Computed values

HSE gives monoclinic MnLa4Cl5 [C2/m] a computed VBM–CBM gap of 0.00 eV.
HSE gives Na2HF [R-3m] a computed VBM–CBM gap of 4.78 eV.
HSE predicts that C8H9N3O2 [P-1] has a computed VBM–CBM gap of 4.27 eV.
HSE gives TlCu2OsCl8 [P-1] a computed VBM–CBM gap of 0.65 eV.
GW (G0W0@r²SCAN) predicts that tetragonal lead(II) titanate [P4mm] has a computed VBM–CBM gap of 3.50 eV.
HSE predicts that cubic Au3Tm3Sb4 [I-43d] (remark: 4f levels left out) has a computed VBM–CBM gap of 0.97 eV.
HSE gives BaSr2Y2Cu2PtO10 [Cm] a computed VBM–CBM gap of 3.51 eV.
HSE predicts that Co2Zn [C2/m] has a computed VBM–CBM gap of 0.00 eV.
r²SCAN predicts that hexagonal VPrGe3 [P6_3/mmc] (remark: 4f levels left out) has a computed VBM–CBM gap of 0.00 eV.
HSE gives orthorhombic TiHfRbN3 [Cmcm] a computed VBM–CBM gap of 2.01 eV.
HSE predicts that triclinic PdSi3P2 [P1] has a computed VBM–CBM gap of 0.35 eV.
r²SCAN gives tetragonal InVHf2 [P4/mmm] a computed VBM–CBM gap of 0.00 eV.
r²SCAN gives cubic YTlFr2F6 [Fm-3m] a computed VBM–CBM gap of 5.27 eV.
r²SCAN predicts that tetragonal Ga3Ag5 [P-4m2] has a computed VBM–CBM gap of 0.00 eV.
HSE gives Na2PuSbS4 [P2/m] a computed VBM–CBM gap of 1.78 eV.
HSE predicts that Hf2Fe2Ge2C [C2/m] has a computed VBM–CBM gap of 0.00 eV.
HSE predicts that cubic TaFr2Br6 [Fm-3m] has a computed VBM–CBM gap of 1.29 eV.
HSE gives Cs3AcU2Se6 [C2/m] a computed VBM–CBM gap of 1.08 eV.
HSE gives monoclinic CuTlF5 [C2/c] a computed VBM–CBM gap of 3.25 eV.
r²SCAN gives tetragonal ZnAuLa6 [I4/mmm] a computed VBM–CBM gap of 0.00 eV.
HSE gives triclinic Ta2AuF12 [P-1] a computed VBM–CBM gap of 3.19 eV.
HSE gives trigonal CsDySe2O8 [P-3] (remark: 4f levels left out) a computed VBM–CBM gap of 6.24 eV.
HSE gives Na2CaOsCl8 [P2/m] a computed VBM–CBM gap of 1.88 eV.
r²SCAN gives tetragonal GaZn5 [P4/mmm] a computed VBM–CBM gap of 0.00 eV.